Calculated properties

| Formula | Case | Functional | Remark | Increase in Gibbs energy at 25 °C across the pair of points setting the barrier in ωB97M-V [kJ mol⁻¹] |
|---|---|---|---|---|
| water attack on Si(OH)2F-OH with Si–O bond rupture under aqueous conditions | associative route in pure H₂O, 3 explicit waters in addition to the reactants | B3LYP-D4/C-PCM | this method missed its lab check | 54.7 |
| breaking of the Si-O bond of Si(OH)2F-OH by HF and HCl together in aqueous medium | associative reaction path, 1 M etchant as a preformed complex, 3 added explicit waters | B3LYP-D4/C-PCM | this method missed its lab check | 43.8 |